Calculated properties

MgPbHg<sub>2</sub>S<sub>4</sub> (space group Cm, No. 8); LDA (remark: doubtful: the gap is so narrow that the bands may be inverted); mean electron mass: 0.16 electron masses